- Na₆AsPSe₈ (P-4): PET-OMAD-S (machine-learned potential) shear modulus (Hill average) 9.25 GPa, Young's modulus (Hill average) 24.21 GPa, highest zone-centre vibration of the computed cell 412.8 cm⁻¹, energy of mixing from Na3AsSe4 and Na3PSe4 in the P-421c structure -0.443 meV/atom
- NbTiN2 (P-3m1): DFT-PBEsol formation energy -1.43 eV/atom
- Pd (palladium), (111) surface, 6.7 Å film: DFT-r2SCAN density of states within about 0.2 eV of the Fermi level 2.178 states/eV per atom
- TiSi2-type titanium digermanide, (100) surface, 3.7 Å film: PET-OMat-S (machine-learned potential) surface energy 1.34 J/m2
- ScSbS₂Te, 2D slab: DFT-PBE lattice constant a 3.992 Å, lattice constant b 6.910 Å, mean distance to the nearest neighbour 2.688 Å, height between the outermost atoms 6.539 Å, mean distance from S to its 3 nearest neighbours 2.598 Å
- Co3PtSi4 (R3): SevenNet-0 (machine-learned potential) volume 11.9 Å³/atom
- Ta5NbN6 (P-62m), (10-10) surface, 13.5 Å film: PET-MAD-S 1.6 (machine-learned potential) surface energy 3.20 J/m2
- MgPb2S2Se (C2/m): DFT-PBEsol calculated widest gap near the Fermi level 0.410 eV, calculated gap between filled and empty levels 0.410 eV